rock-salt europium monoxide; PBEsol; net moment: 3.4 μB per atom [measured: saturation moment per atom 3.4 μB (NaCl type, 0 K)]
MgCd2ZnS2O2 (Amm2); PBE; mean distance from S to its 2 nearest neighbours: 2.366 Å
VCu3Se2S2 (Cmm2); PBE; energy of formation: -0.6 eV per atom
GaInS3 (R-3); PBEsol; volume: 20 Å³ per atom
YLa3Se4 (Pm-3m); LDA; density of states within about 0.4 eV of the Fermi level: 0.531 states/eV per atom; highest zone-centre vibration of the computed cell: 204.0 cm⁻¹; energy of mixing from LaSe and YSe in the Fm-3m structure: 29.01 meV/atom
ordered W0.5Mo0.5SSe (P3m1), neutral O_i center, 36-atom cell; r2SCAN+D3(BJ); largest shift of a host atom: 1.652 Å
CoFe2Mn (P4mm); LDA (remark: doubtful: it includes the strain energy of another functional's geometry); energy of formation: 0.0 eV per atom
antifluorite diiridium phosphide, (111) face, 16.1 Å film; PBE; mean distance to the nearest neighbour: 2.402 Å; distance between the film's outermost nuclei: 14.32 Å; shortest distance between two atoms: 2.387 Å
Hg5STe4 (Imm2); PET-OMAD-S (machine-learned potential) (remark: without LO-TO splitting); top optical phonon: 238 cm⁻¹
rutile-type silica, (110) face, 14.8 Å film; PBEsol; mean distance to the nearest neighbour: 1.743 Å; distance between the film's outermost nuclei: 14.27 Å; shortest distance between two atoms: 1.675 Å
ordered Si2.5Ge0.5C2 (Cm), neutral v_C center (site 1 of 2), 30-atom cell; LDA; density of states within about 0.4 eV of the Fermi level: 0.114 states/eV per atom
alpha-sodium metavanadate, (001) face, 11.2 Å film; PBE; ionization potential: 6.9 eV
B20 cobalt monogermanide, (001) face, 9.3 Å film; r²SCAN; work function: 4.5 eV
Ga5AlSe6, atomically thin sheet; PBE (remark: doubtful: the cell and its end members may not have kept one structure); energy of mixing from GaSe and AlSe as such sheets: -3.679 meV/atom
Ni3PtAs8 (R-3); PET-OMat-S (machine-learned potential); volume: 17 Å³ per atom
Hf3Si3N8 (R3), neutral N vacancy (next to 2 Si), 28-atom cell; PBEsol; theoretical widest gap near the Fermi level: 0.690 eV; theoretical gap between filled and empty levels: 0.207 eV
WHfO4 (P4/mmm), neutral v_O center, 24-atom cell; PBE; mean outward shift of the defect site's first shell of neighbours: -0.132 Å; largest shift of a host atom: 0.553 Å
ZnBaAsF (P4/nmm), (100) face, 6.3 Å film; HSE06@PBE; theoretical smallest direct gap: 1.538 eV
GaNbO4 (C2/m), (001) surface, 12.6 Å film; PBEsol; ionization potential: 7.0 eV
wurtzite GaSb (P63mc), (11-20) surface, 6.6 Å film; revPBE; ionization potential: 4.8 eV [measured: GaSb (F-43m): ionisation energy 4.76 eV]
Hf3S5Se, atomically thin sheet; r²SCAN; ionization potential: 6.5 eV
delafossite CoPtO2, (11-20) face, 5.6 Å film; r2SCAN+rVV10 (remark: doubtful: it includes the strain energy of another functional's geometry); surface energy: 2.3 J/m²
Ge5SiN8 (R-3m), neutral Ge vacancy (4-fold site), 28-atom cell; PBE; theoretical widest gap near the Fermi level: 2.115 eV; theoretical gap between filled and empty levels: 0.000 eV
In3AsSb2 (P3m1); PBEsol; lattice constant a: 4.497 Å; lattice constant c: 11.02 Å